DFT results

| Crystal | Case | Method | Remark | Pair potential V(r) at r = 0.8 Å [eV] | Pair potential V(r) at r = 0.9 Å [eV] | Pair potential V(r) at r = 1 Å [eV] | Pair potential V(r) at r = 1.1 Å [eV] | Pair potential V(r) at r = 1.2 Å [eV] | Pair potential V(r) at r = 1.3 Å [eV] |
|---|---|---|---|---|---|---|---|---|---|
| an isolated pair of neutral Nb and Cs atoms | lowest electronic state found, relative to the separate atoms | scalar-relativistic MP2 | not checked against measurements | 648.9 | 417.2 | 278.3 | 188.0 | 127.6 | 87.76 |